Computed values

Compound	Space group	Method	Electron band mass [m₀]
MnPbNa$_{2}$Br$_{6}$	R3, no. 146	r2SCAN+U+rVV10	2.20